Computed values

Compound & Case & Theory & Remark & Thermodynamically stable charge state with E$_F$ at the valence band maximum of amorphous InGaZn$_4$O$_7$ [e] \\
\hline
V_O with NH added, near the amorphous HfO$_2$/amorphous InGaZn$_4$O$_7$ interface & 0.2 Å from interface 1 on the amorphous HfO$_2$ side & HSE06 & one site in one model; shallow levels aren't counted; the passivant doesn't stay bonded at the defect; the defect moves or rebonds away from this site; a nearby site is lower; a lower state of another sort isn't counted; includes a wider rearrangement of the stack; a more oxidized form may be more stable; its depth differs with its charge & 6 \\